[PBEsol+DMFT] Ni2PdIn2 [No. 156], on the lattice of Ni2CuIn2: largest paramagnetic-state d-shell local moment at long times = 0.098 μB, largest instantaneous d-shell magnetic moment = 0.986 μB, mass enhancement factor = 1.323
[PBEsol+DMFT] Pt7Ni [No. 225], -3% uniaxial strain along [111], other dimensions held: largest paramagnetic-state d-shell local moment at long times = 0.725 μB, largest instantaneous d-shell magnetic moment = 1.053 μB, mass enhancement factor = 1.351